DFT results

At the PBE level, a sheet of CdI2 shows a mean in-plane Young's modulus of the sheet of 20.68 N/m.